Compound; Space group; System; Method; Remark; Result
LaSO; Cmce; (110) surface, 10.9 Å film; r²SCAN; -; ionisation energy 3.81 eV
Mg3Zn2CdTe6(10-10) slab; P31m, no. 157; film 20.1 angstroms in thickness; WC; -; ionisation energy 5.51 eV
AlBN2; P3m1, no. 156; neutral interstitial H, 36-atom simulation cell; WC; -; "calculated widest gap in the density of states around E_F 2.365 eV; calculated E_gap (HOMO-LUMO) 0.000 eV"
Cd4ZnHgSSe5; P1; -; PET-OMat-S+D3(BJ) (machine-learned potential); -; formation energy from the elements -0.52 eV per atom
SnGe3(11-20) slab; R3m, no. 160; 6.3 Å film with H-terminated surfaces; PBEsol; -; electron affinity χ 3.62 eV
TiGeSb(100) slab; P4/nmm, no. 129; film 9.2 angstroms in thickness; LDA; doubtful: it includes the strain energy of another functional's geometry; surface energy γ 1.61 J/m^2
Zn2SeTe; P3m1, no. 156; neutral native Se interstitial, 36-atom supercell at +3% (0001) epitaxial strain; PBEsol; -; largest atomic shift in the host crystal 1.016 Å
HgZnSSe(11-20) slab; P3m1, no. 156; film 6.1 angstroms in thickness; optB88-vdW; -; ionisation energy 6.07 eV
HfZrSi2O8; I-4m2, no. 119; -; PBEsol; -; formation energy from the elements -3.28 eV per atom
AgTiGe; -; slab model of the (10-10) surface, about 12 Å thick, orientation given in the ordered crystal's axes, with palladium in place of the outermost silver; PBEsol; -; net magnetization 0.13 μB per atom
Ge3Si5; Cm, no. 8; substitutional Bi on the Ge site (site 3 of 3), 8.33% Bi substitution; GFN1-xTB (tight binding); -; calculated E_gap (HOMO-LUMO) 0.000 eV
Ta2CSe; Imm2, no. 44; -; PET-OMat-S (machine-learned potential); -; compression modulus 206 GPa
CuGaGe2O6; R3, no. 146; neutral Ge monovacancy (site 1 of 2), 40-atom simulation cell; r²SCAN; doubtful; density of states N(E) averaged over approximately E_F ± 0.4 eV 0.277 states/eV per atom
LuSc2N3(10-10) slab; P-3m1, no. 164; film 8.4 angstroms in thickness; PBE; -; density of states N(E) averaged over approximately E_F ± 0.2 eV 0.281 states/eV per atom
GeSiCSn(11-20) slab; R3m, no. 160; film 7.5 angstroms in thickness; PBEsol; -; calculated bandgap 0.16 eV
Hg2AsI(11-20) slab; R3m, no. 160; film 4.5 angstroms in thickness; LDA; -; "mean nearest-neighbor separation 2.583 Å; height difference between the highest and lowest nuclei in the film 3.205 Å; shortest interatomic distance 2.501 Å"
WMo4; C2/m, no. 12; substitutional Ta on the Mo site (next to 6 Mo and 2 W), 12.5% Ta substitution; r²SCAN+SOC; -; density of states N(E) averaged over approximately E_F ± 0.4 eV 0.481 states/eV per atom
W3Ge2Si4; C2/m; -; rev-vdW-DF2; -; density of states N(E) averaged over approximately E_F ± 0.4 eV 0.186 states/eV per atom
Ga4Te3Se; P-3m1, no. 164; -; LDA; -; "calculated widest gap in the density of states around E_F 0.417 eV; calculated E_gap (HOMO-LUMO) 0.417 eV"
sodium bismuth sulfide (NaBiS2); Fdd2, no. 43; (100) surface, film 9.9 angstroms in thickness; PBE+D3(BJ); doubtful; electron affinity χ 3.87 eV
Zn3STe2(100) slab; I-4m2, no. 119; film 6.3 angstroms in thickness; PBE; -; electron affinity χ 3.84 eV
BiSb3Se3Te3; Cm; neutral Se vacancy (next to 6 Sb), 30-atom cell, from the pure elements; SevenNet-l3i5+D3(BJ) (machine-learned potential); -; formation energy E_f 1.57 eV
titanium monosilicide (TiSi); -; slab model of the (010) surface, about 7 Å thick, with aluminum in place of the outermost silicon; HSE03; doubtful: this k-mesh is coarse for a metal; workfunction 4.28 eV
Ni3In2Sb2; C2/m; (001) surface, 10.3 Å film; r²SCAN; -; density of states N(E) averaged over approximately E_F ± 0.2 eV 0.554 states/eV per atom